tBuCOOH adsorbed on bare Ru(0001) (adsorbed without dissociation, 0.99/nm²) was studied in r2SCAN+rVV10, where its shortest bond from adsorbate O to surface Ru equals 2.13 Å, its maximum change in C–O bond length upon adsorption equals -0.048 Å, its maximum change in O–H bond length upon adsorption equals 0.036 Å and its largest Δd(C-C) on adsorption equals -0.010 Å.